First-principles data

oxygen interstitial in low-density a-InGaZnO4 with a density of 4.75 g cm⁻³ (at a site where it rests at charge 0 as a peroxide ion, with O bonded to Ga at 1.91 Å, In at 2.21 Å, and O bonded to Zn at 2.06 Å, In at 2.22 Å, Fermi level at the conduction band minimum, against ½O2) was studied in HSE06 (relaxed in HSE06) (remark: a learned potential made the glass; not checked against measurements, and a related check on crystals missed; one site in one model), where its formation energy at charge 0 equals 0.82 eV and its formation energy at charge -2 equals -1.44 eV. CH2CHO adsorbed on Cu(111) was studied in optB88-vdW//rev-vdW-DF2 (remark: the same calculation in rev-vdW-DF2 missed its lab check), where its formation energy E_f with respect to gaseous CH4, H2O and H2 equals 2.47 eV. BHN(CH3)2 adsorbed on Mo(110) was studied in r2SCAN+rVV10//rev-vdW-DF2 (remark: the same calculation in rev-vdW-DF2 missed its lab check), where its formation energy ΔEf with respect to gaseous BH3, NH3, CH4 and H2 equals -1.51 eV. SiH2N(CH3)2/TiSi(210) (Si termination, lattice parameters b < c < a) was studied in RPBE//rev-vdW-DF2 (remark: the same calculation in rev-vdW-DF2 missed its lab check), where its formation energy ΔEf with respect to gaseous CH4, NH3, SiH4 and H2 equals 1.61 eV.